Computed values

Vacancy-mediated Re diffusion in tantalum aluminum carbide Ta₂AlC (P6₃/mmc) (substitutional on the Al site, paired with V_Al) was studied in DFT-r2SCAN, where its μ(Re) in the lowest-energy state equals 0 μ_B, its defect relaxation volume in the ground state equals -0.3 Å³, its minimum Re-Ta distance in the ground state equals 2.79 Å and its minimum Re-Al distance in the ground state equals 2.92 Å.